Calculated properties

With r2SCAN+SOC, we obtain for intermetallic FeCo₆Ni (Amm2) a magnetic anisotropy constant of 0.92 MJ/m³, a magnetic anisotropy energy of 0.062 meV per magnetic atom, a magnetic anisotropy field of 1.2 T, a magnetic hardness parameter of 0.56 and a bound on the energy product of 736 kJ/m³.

Calculations on intermetallic Ti₂Mn₃Al (P4/mmm) with r2SCAN+SOC yield a magnetic anisotropy constant of -0.38 MJ/m³ and a magnetic anisotropy energy of -0.069 meV per magnetic atom.

Calculations on intermetallic Ta₂Co₃Rh₃ (Pmmm) with r2SCAN+SOC yield a magnetic anisotropy constant of 0.76 MJ/m³, a magnetic anisotropy energy of 0.17 meV per magnetic atom, a magnetic anisotropy field of 5.1 T, a magnetic hardness parameter of 2.60 and a bound on the energy product of 28 kJ/m³.

With r2SCAN+SOC, we obtain for Fe2GaSi (P4/mmm) a magnetic anisotropy constant of -0.021 MJ/m³ and a magnetic anisotropy energy of -0.0029 meV per magnetic atom.

Calculations on intermetallic NiPt₃ (Cmmm) with r2SCAN+SOC yield a magnetic anisotropy constant of 1.23 MJ/m³, a magnetic anisotropy energy of 0.44 meV per magnetic atom, a magnetic anisotropy field of 9.2 T, a magnetic hardness parameter of 3.69 and a bound on the energy product of 23 kJ/m³.

Calculations on Ni6GaSi (P4/mmm) with r2SCAN+SOC yield a magnetic anisotropy constant of -0.0072 MJ/m³.

Calculations on intermetallic Sc₃CoPd₂ (P4/mmm) with r2SCAN+SOC yield a magnetic anisotropy constant of 0.028 MJ/m³ and a magnetic anisotropy energy of 0.018 meV per magnetic atom.

With r2SCAN+SOC, we obtain for FePdSbO₆ (P3̄1c) a magnetic anisotropy constant of -0.48 MJ/m³ and a magnetic anisotropy energy of -0.29 meV per magnetic atom.

With r2SCAN+SOC, we obtain for intermetallic VNiPt₆ (P4/mmm) a magnetic anisotropy constant of 1.85 MJ/m³ and a magnetic anisotropy energy of 0.67 meV per magnetic atom.

With r2SCAN+SOC, we obtain for intermetallic HfTi₂Bi (P4/mmm) a magnetic anisotropy constant of -2.83 MJ/m³ and a magnetic anisotropy energy of -0.72 meV per magnetic atom.

Calculations on C₅H₁₁MnNO₆ (Cc) with r2SCAN+SOC yield a magnetic anisotropy constant of 0.0015 MJ/m³ and a magnetic anisotropy energy of 0.0020 meV per magnetic atom.

With r2SCAN+SOC, we obtain for intermetallic CoNi (Pmma) a magnetic anisotropy constant of 0.56 MJ/m³, a magnetic anisotropy energy of 0.037 meV per magnetic atom, a magnetic anisotropy field of 0.98 T, a magnetic hardness parameter of 0.59 and a bound on the energy product of 407 kJ/m³. Measurements on Co0.5Ni0.5 (alloy, Fm-3m) find a magnetic anisotropy constant of -0.0108 MJ/m³ (293 K, K1; composition in %).

With r2SCAN+SOC, we obtain for MgFe₂SnO₆ (magnesium iron tin oxide) (R3) a magnetic anisotropy constant of -0.074 MJ/m³ and a magnetic anisotropy energy of -0.025 meV per magnetic atom.

With r2SCAN+SOC, we obtain for NaMn2CrF8 (Cmmm) a magnetic anisotropy constant of 0.067 MJ/m³ and a magnetic anisotropy energy of 0.021 meV per magnetic atom.

With r2SCAN+SOC, we obtain for KRhF₆ (potassium rhodium fluoride) (R3̄) a magnetic anisotropy constant of 0.96 MJ/m³ and a magnetic anisotropy energy of 0.68 meV per magnetic atom.

With r2SCAN+SOC, we obtain for FeNiRh4Ga2 (P4/mmm) a magnetic anisotropy constant of 0.68 MJ/m³, a magnetic anisotropy energy of 0.22 meV per magnetic atom, a magnetic anisotropy field of 2.4 T, a magnetic hardness parameter of 1.31 and a bound on the energy product of 100 kJ/m³.